Computed values

r2SCAN+rVV10 run on monoclinic Cs2PbNp2Se6 (C2/m) finished: magnetic moment = 0.0 μB/atom
r2SCAN run on monoclinic Ca2B2O5 (P21/c) finished: average Bader charge of Ca = 1.63 e, average Bader charge of B = 2.41 e, average Bader charge of O = -1.62 e
HSE06 run on trigonal Cs3AgMn2Cl9 (P-3m1) finished: calculated single-spin-channel band gap = 5.27 eV
r2SCAN+U run on Mg30NiMnO32 (P4/mmm) finished: absolute difference between majority- and minority-spin VBM energies = 1.37 eV, energy of the other spin channel's band edge above the conduction band minimum = 0.68 eV